Pb₂CdSnS₄ in R3m | PET-OMat-S (machine-learned potential) | second-order elastic constant C44 21.75 GPa | polycrystalline Poisson's ratio ν (Hill average) 0.362 | longitudinal acoustic velocity (polycrystalline average) 3.491 km/s | aggregate shear-wave velocity V_S 1.626 km/s | elastic-constant Debye temperature T_D 186.6 K
La2Ni3Si in P-6m2 | SevenNet-l3i5 (machine-learned potential) | second-order elastic constant C44 16.83 GPa | polycrystalline Poisson's ratio ν (Hill average) 0.406 | longitudinal acoustic velocity (polycrystalline average) 4.105 km/s | aggregate shear-wave velocity V_S 1.631 km/s | elastic-constant Debye temperature T_D 204.1 K
Ga2Al5N7 in R3m | PET-OMat-S+D3(BJ) (machine-learned potential) | second-order elastic constant C44 105.0 GPa | polycrystalline Poisson's ratio ν (Hill average) 0.241 | Vickers hardness (empirical model) 18.21 GPa | longitudinal acoustic velocity (polycrystalline average) 9.267 km/s | aggregate shear-wave velocity V_S 5.415 km/s | elastic-constant Debye temperature T_D 810.4 K
ordered In₀.₆Ga₀.₄As₀.₄Sb₀.₆ in R3m | PET-MAD-S 1.6+D3(BJ) (machine-learned potential) | second-order elastic constant C44 23.72 GPa | polycrystalline Poisson's ratio ν (Hill average) 0.281 | Vickers hardness (empirical model) 3.958 GPa | longitudinal acoustic velocity (polycrystalline average) 3.907 km/s | aggregate shear-wave velocity V_S 2.156 km/s | elastic-constant Debye temperature T_D 231.7 K
CuAg3 in P-6m2 | EAM (force field) | second-order elastic constant C44 26.39 GPa | polycrystalline Poisson's ratio ν (Hill average) 0.365 | longitudinal acoustic velocity (polycrystalline average) 3.910 km/s | aggregate shear-wave velocity V_S 1.802 km/s | elastic-constant Debye temperature T_D 239.5 K
B₇P₃As₂Sb₂ in R3m | DFT (PBEsol) | second-order elastic constant C44 107.4 GPa | polycrystalline Poisson's ratio ν (Hill average) 0.161 | Vickers hardness (empirical model) 18.12 GPa | longitudinal acoustic velocity (polycrystalline average) 7.856 km/s | aggregate shear-wave velocity V_S 4.995 km/s | elastic-constant Debye temperature T_D 680.7 K
RbBiSeTe in R3m | MACE-MPA-0 (machine-learned potential) | second-order elastic constant C44 12.16 GPa | polycrystalline Poisson's ratio ν (Hill average) 0.257 | longitudinal acoustic velocity (polycrystalline average) 2.633 km/s | aggregate shear-wave velocity V_S 1.506 km/s | elastic-constant Debye temperature T_D 149.9 K
Hf₂Zr₂C in P4/mmm | DFT (PBEsol) | second-order elastic constant C44 65.79 GPa | intraband plasma frequency ω_p (isotropic average) 3.889 eV | in-plane Drude plasma frequency 3.894 eV | c-axis Drude plasma frequency 3.879 eV | direction-averaged resistivity scaling figure of merit (ρ_0λ) 11.23 10⁻¹⁶ Ω m² | basal-plane ρλ 11.40 10⁻¹⁶ Ω m²
CuInS2 in R3m | PET-OMAD-S (machine-learned potential) | second-order elastic constant C44 12.84 GPa | polycrystalline Poisson's ratio ν (Hill average) 0.357 | longitudinal acoustic velocity (polycrystalline average) 4.412 km/s | aggregate shear-wave velocity V_S 2.082 km/s | elastic-constant Debye temperature T_D 254.1 K; vs measured: CuInS2 (chalcopyrite, I-42d): Debye temperature 273 K (low-temperature limit, T to 0 K)
ScMn₂Si₂ in I4/mmm | r2SCAN meta-GGA (remark: doubtful) | second-order elastic constant C44 91.38 GPa | polycrystalline Poisson's ratio ν (Hill average) 0.248
AuCuF6 in R-3 | PET-MAD-S 1.6 (machine-learned potential) | second-order elastic constant C44 28.36 GPa | polycrystalline Poisson's ratio ν (Hill average) 0.212 | longitudinal acoustic velocity (polycrystalline average) 2.954 km/s | aggregate shear-wave velocity V_S 1.786 km/s | elastic-constant Debye temperature T_D 246.7 K
Sr₂AgGa in Fm-3m | DFT (PBEsol) | second-order elastic constant C44 25.11 GPa | intraband plasma frequency ω_p (isotropic average) 4.062 eV | direction-averaged resistivity scaling figure of merit (ρ_0λ) 16.11 10⁻¹⁶ Ω m² | polycrystalline Poisson's ratio ν (Hill average) 0.282 | longitudinal acoustic velocity (polycrystalline average) 3.300 km/s | aggregate shear-wave velocity V_S 1.819 km/s
NbRhAg₂ in P4/mmm, at the lattice parameters of NbRhCo₂ | PET-OMAD-S (machine-learned potential) | second-order elastic constant C44 257.0 GPa | polycrystalline Poisson's ratio ν (Hill average) 0.398 | longitudinal acoustic velocity (polycrystalline average) 7.030 km/s | aggregate shear-wave velocity V_S 2.895 km/s | elastic-constant Debye temperature T_D 420.2 K
SrHfAu₂ in P4/mmm | SevenNet-l3i5 (machine-learned potential) | second-order elastic constant C44 26.01 GPa | polycrystalline Poisson's ratio ν (Hill average) 0.376 | longitudinal acoustic velocity (polycrystalline average) 3.109 km/s | aggregate shear-wave velocity V_S 1.384 km/s | elastic-constant Debye temperature T_D 163.1 K
Rb₂SrSnTe₄ in I-42m | PET-MAD-S 1.6 (machine-learned potential) | second-order elastic constant C44 3.13 GPa | polycrystalline Poisson's ratio ν (Hill average) 0.339
CaHgAsCl in R-3m | rVV10 | second-order elastic constant C44 9.48 GPa | polycrystalline Poisson's ratio ν (Hill average) 0.365
Al3NP2 in P63mc | PET-MAD-S 1.6 (machine-learned potential) | second-order elastic constant C44 51.65 GPa | polycrystalline Poisson's ratio ν (Hill average) 0.264 | Vickers hardness (empirical model) 8.274 GPa | longitudinal acoustic velocity (polycrystalline average) 8.156 km/s | aggregate shear-wave velocity V_S 4.617 km/s | elastic-constant Debye temperature T_D 595.8 K
Sc2MgSe4 in R3m | SevenNet-l3i5 (machine-learned potential) | second-order elastic constant C44 18.50 GPa | polycrystalline Poisson's ratio ν (Hill average) 0.367 | longitudinal acoustic velocity (polycrystalline average) 4.318 km/s | aggregate shear-wave velocity V_S 1.981 km/s | elastic-constant Debye temperature T_D 222.4 K
BaAuIn5 in P4/mmm | MACE-MPA-0 (machine-learned potential) | second-order elastic constant C44 17.73 GPa | polycrystalline Poisson's ratio ν (Hill average) 0.286 | longitudinal acoustic velocity (polycrystalline average) 2.889 km/s | aggregate shear-wave velocity V_S 1.583 km/s | elastic-constant Debye temperature T_D 172.8 K
Ni₈Li₃Cu in P-3m1 | PET-OMat-S (machine-learned potential) | second-order elastic constant C44 39.39 GPa | frequency of the highest optical mode at Γ in the computed cell 557.1 cm^-1 | mixing enthalpy with respect to P-3m1 Ni₂Cu and P-3m1 Ni₂Li -20.70 meV per atom | polycrystalline Poisson's ratio ν (Hill average) 0.296 | longitudinal acoustic velocity (polycrystalline average) 5.420 km/s | aggregate shear-wave velocity V_S 2.917 km/s
HfRhPt in P6₃/mmc | PET-MAD-S 1.6 (machine-learned potential) | second-order elastic constant C44 32.99 GPa | polycrystalline Poisson's ratio ν (Hill average) 0.370 | longitudinal acoustic velocity (polycrystalline average) 4.110 km/s | aggregate shear-wave velocity V_S 1.867 km/s | elastic-constant Debye temperature T_D 247.3 K
ordered Cd₀.₈Hg₀.₂S₀.₂Te₀.₈ in R3m | DFT (PBEsol) | second-order elastic constant C44 12.40 GPa | polycrystalline Poisson's ratio ν (Hill average) 0.354 | longitudinal acoustic velocity (polycrystalline average) 3.188 km/s | aggregate shear-wave velocity V_S 1.516 km/s | elastic-constant Debye temperature T_D 159.6 K
ordered Cd₀.₁₂₅Hg₀.₁₂₅Zn₀.₇₅Te in P3m1 | PET-MAD-S 1.6 (machine-learned potential) | second-order elastic constant C44 17.14 GPa | polycrystalline Poisson's ratio ν (Hill average) 0.300 | longitudinal acoustic velocity (polycrystalline average) 3.471 km/s | aggregate shear-wave velocity V_S 1.856 km/s | elastic-constant Debye temperature T_D 198.3 K
AgCuCdSiSe4 in I-4 | PET-OMat-S (machine-learned potential) | second-order elastic constant C44 26.16 GPa | polycrystalline Poisson's ratio ν (Hill average) 0.337 | longitudinal acoustic velocity (polycrystalline average) 3.907 km/s | aggregate shear-wave velocity V_S 1.938 km/s | elastic-constant Debye temperature T_D 222.5 K
HfRhCuAl in F-43m | HISS | second-order elastic constant C44 54.14 GPa | polycrystalline Poisson's ratio ν (Hill average) 0.383 | longitudinal acoustic velocity (polycrystalline average) 4.775 km/s | aggregate shear-wave velocity V_S 2.082 km/s | elastic-constant Debye temperature T_D 282.9 K
Y₃Sc₂In₂N₇ in I4/mmm | SevenNet-l3i5 (machine-learned potential) (remark: doubtful: the cell is unstable against strain in DFT) | second-order elastic constant C44 97.58 GPa | polycrystalline Poisson's ratio ν (Hill average) 0.249 | longitudinal acoustic velocity (polycrystalline average) 6.942 km/s | aggregate shear-wave velocity V_S 4.015 km/s | elastic-constant Debye temperature T_D 557.2 K
Ti₄Al₃ in I4/mmm | PET-OMat-S (machine-learned potential) | second-order elastic constant C44 51.49 GPa | polycrystalline Poisson's ratio ν (Hill average) 0.343 | longitudinal acoustic velocity (polycrystalline average) 6.165 km/s | aggregate shear-wave velocity V_S 3.014 km/s | elastic-constant Debye temperature T_D 394.5 K
MgHfIrGa in F-43m | DFT (PBEsol) | second-order elastic constant C44 108.8 GPa | polycrystalline Poisson's ratio ν (Hill average) 0.349
Ni₂CuAl in P4/mmm | MACE-MPA-0 (machine-learned potential) | second-order elastic constant C44 132.2 GPa | polycrystalline Poisson's ratio ν (Hill average) 0.289 | longitudinal acoustic velocity (polycrystalline average) 6.175 km/s | aggregate shear-wave velocity V_S 3.363 km/s | elastic-constant Debye temperature T_D 492.5 K
KBeSb in P-6m2 | PET-MAD-S 1.6+D3(BJ) (machine-learned potential) | second-order elastic constant C44 16.35 GPa | polycrystalline Poisson's ratio ν (Hill average) 0.197 | longitudinal acoustic velocity (polycrystalline average) 4.443 km/s | aggregate shear-wave velocity V_S 2.730 km/s | elastic-constant Debye temperature T_D 298.6 K
AuGaTe₂ in I-42d | AM05 | second-order elastic constant C44 25.48 GPa | polycrystalline Poisson's ratio ν (Hill average) 0.342 | longitudinal acoustic velocity (polycrystalline average) 3.333 km/s | aggregate shear-wave velocity V_S 1.635 km/s | elastic-constant Debye temperature T_D 174.6 K
Li₄HF₃ in Pm-3m | HSE06 hybrid DFT | second-order elastic constant C44 61.75 GPa | polycrystalline Poisson's ratio ν (Hill average) 0.192 | longitudinal acoustic velocity (polycrystalline average) 7.616 km/s | aggregate shear-wave velocity V_S 4.702 km/s | elastic-constant Debye temperature T_D 769.8 K